Computed values

DFT-r2SCAN run on Sc5PSe5 [C2/m] finished: Drude plasma energy ħΩ_p = 3.36 eV, square root of the mean-square Fermi velocity = 5.20 ×10⁵ m/s, figure of merit ρ_0λ = 23.7 ×10⁻¹⁶ Ω m², minimum unscreened plasma frequency = 2.80 eV, largest principal plasma frequency = 3.69 eV, ρλ product along the best axis = 20.6 ×10⁻¹⁶ Ω m²